Calculated properties

low-density amorphous structure of InGaZnO4 at 4.75 grams per cubic centimetre, Ga atom (bonded to 4 O and 1 H; to 4 O without the defect; 2.00 Å from the defect) at interstitial H (charge -1; as H on metal; nearest metals Ga at 1.6 Å, Ga at 2.0 Å, Ga at 2.8 Å, Zn at 3.3 Å and In at 3.4 Å); HSE06 on r2SCAN geometries (remark: such values missed their lab check; a learned potential made the glass; usually not the lowest form at this charge); quadrupole coupling C_Q of ⁷¹Ga: -17.3 MHz